First-principles data

formula & symmetry & functional & fractional contribution of intermode tunnelling to κ$_{ph}$ at T = 300 K from the phonon Boltzmann equation in r2SCAN [%] & lattice thermal conductivity anisotropy ratio κ$_{max}$/κ$_{min}$ at 300 K (BTE, r2SCAN) & smallest principal value of the lattice thermal conductivity tensor at 300 K calculated with the r²SCAN functional [W/m·K] & r2SCAN Boltzmann-equation mean phonon linewidth relative to frequency at 300 K [%] & r2SCAN BTE lattice thermal conductivity at 300 K, averaged over x, y and z [W/m·K] \\
\hline
Na4MgSi2Se6 & C2 & Boltzmann equation in r²SCAN & 18.00 & 1.51 & 0.89 & 3.80 & 1.11 \\